DFT results

| Formula | Space group | System | Functional | Remark | Result |
|---|---|---|---|---|---|
| Si2ON2 | Cmc21 | Re on Si's site | HSE06 | - | 300 K emission peak width (FWHM) for capture of a CBM electron by the +1 charge state 0.69 eV |
| wurtzite GaN | P6_3mc | Ba-for-Ga substitution | HSE06 | not checked against measurements | 300 K emission peak width (FWHM) for capture of a CBM electron by the 0 charge state 0.50 eV |